Calculated properties

GaN–Pr₀.₆Al₀.₄O₁.₅ interface
functional: r²SCAN with hybrid band edges
remark: a learned potential made the glass; this method failed a lab check: barrier for electrons; 4f levels left out
electron tunneling barrier: 1.959 eV

TbHg(110) [Pm3̄m] deposited on Te(101̄0) [P3₁21]
functional: r²SCAN+rVV10 with HSE06 band edges
remark: this method failed a lab check: a barrier's change between two metals on one substrate; 4f levels left out
n-type Schottky barrier height: 0.19 eV
p-type Schottky barrier height: 0.22 eV

TaN(101̄0) [P6̄m2] deposited on AgYTe₂(001) [P4̄2₁m]
functional: r²SCAN+rVV10 with HSE06 band edges
remark: this method failed a lab check: a barrier's change between two metals on one substrate
n-type Schottky barrier height: 1.24 eV
p-type Schottky barrier height: 0.20 eV

PtSb(101̄0) [P6₃/mmc] deposited on KHoS₂(101̄4) [R3̄m]
functional: r²SCAN+rVV10 with HSE06 band edges
remark: this method failed a lab check: a barrier's change between two metals on one substrate; 4f levels left out
n-type Schottky barrier height: 1.38 eV
p-type Schottky barrier height: 1.80 eV